| Formula | Space group | System | Functional | Remark | Result |
|---|---|---|---|---|---|
| a-SiO_x with x = 1.75 (simulation cell: Si40O70) | - | reaction Si-O + H2 → Si-H + H-O of one molecule with one Si-O bond, a single 1.63 Å bond, picked for its low product energy, between the attacked Si (bound to 4 O) and the leaving O (bound to 2 Si, bond angle 139°) | transition-state theory on r2SCAN+rVV10 | not checked against measurements; the glass is a bond-switching model; no tunnelling or back reaction | log10(A/s⁻¹) at 25 °C (ZPE term included in A) 9.8; log10(k/s⁻¹) at 400 °C, with the molecule already next to the bond -8.1; common logarithm of the rate per bond in s⁻¹ at sorption equilibrium with 1 bar of gas at 400 °C -11.0; log10(A/s⁻¹) at 400 °C (ZPE term included in A) 9.7; log10(k/s⁻¹) at 900 °C, with the molecule already next to the bond -0.6; common logarithm of the rate per bond in s⁻¹ at sorption equilibrium with 1 bar of gas at 900 °C -3.5 |
| a free-standing (001) film of 6 cation layers cut from polar orthorhombic (Pca21) ZrO2 | - | polar axis c, with 2 HCl taken up on each face per 27 Å² cell, faces named by its polarization as cut | r2SCAN on r2SCAN+rVV10 geometries | not checked against measurements; the film left that phase as it relaxed, and what it became depends on the search; rough, as the bare film leaves this phase | energy of adsorption on the initially bare film, per HCl (negative when energetically favoured) -1.351 eV |
| zinc blende ZnS | No. 216 | Ti on the Zn site, most favourable atomic arrangement for each defect charge | hybrid DFT (HSE06) | not checked against measurements | ΔEf (q = 0) at a hydrostatic volume change ΔV/V0 = -1.5% 54 meV; ΔEf (q = 0) at a hydrostatic volume change ΔV/V0 = +1.5% -52 meV; change in defect formation energy at -2% biaxial strain in the (001) plane, most favorable orientation, charge state 0 52 meV; change in defect formation energy at +2% biaxial strain in the (001) plane, most favorable orientation, charge state 0 -63 meV; formation enthalpy change of the defect in charge state 0 with uniaxial loading along [110] to -1% strain, preferred orientation 14 meV; formation enthalpy change of the defect in charge state 0 with uniaxial loading along [110] to +1% strain, preferred orientation -16 meV |
| Si–Si oxidation by HO2⁻(aq) in silicon modeled as the SiH(SiH3)2-SiH3 cluster | - | 1 M etchant solution, multistep oxidation mechanism, no additional H₂O modeled explicitly | DLPNO-CCSD(T)/CBS//B3LYP-D4 plus ωB97M-V/SMD solvation | this method missed its lab check; with so few waters the separated reactants lie too high, so the etchant seems too reactive | G_rel of the reactant complex (RC) at 25 °C, with the infinitely separated reactants set to zero 23.7 kJ mol⁻¹; ΔG of the adduct intermediate with respect to the separate reactants at 25 °C -2.1 kJ mol⁻¹; ΔG(isolated reactants → TS2) at 25 °C (Si-O forms while Si-Si and O-O break in TS2) 16.7 kJ mol⁻¹; G_rel of the product complex (25 °C, reference: infinitely separated reactants) -502.8 kJ mol⁻¹ |